At the RPBE level, substitutional S at the Σ9 (221)[1-10] symmetric tilt grain boundary of fcc Cu (one S atom per 0.39 nm² of boundary, pulled along its normal at 0 K with the lateral lattice held, 80-site bicrystal 5.1 Å across at its narrowest with boundaries 12 Å apart, strain counted from the clean bicrystal's length, tension positive) (remark: not fully relaxed; a rearranged structure's, as it has already given way in part) shows a σ<sub>nn</sub>(ε = 11.25%) of 6.2 GPa, a σ<sub>nn</sub>(ε = 17.25%) of 6.7 GPa, a σ<sub>nn</sub>(ε = 21%) of 6.8 GPa and a σ<sub>nn</sub>(ε = 24%) of 5.3 GPa.
At the RPBE level, Hg substituting for Al at the Σ9 (221)[1-10] symmetric tilt grain boundary in fcc Al (one Hg atom per 0.48 nm² of boundary, pulled along its normal at 0 K with the lateral lattice held, 80-site bicrystal 5.6 Å across at its narrowest with boundaries 14 Å apart, strain counted from the clean bicrystal's length, tension positive) shows a σ<sub>nn</sub>(ε = 14.25%) of 6.2 GPa and a σ<sub>nn</sub>(ε = 15%) of 5.2 GPa.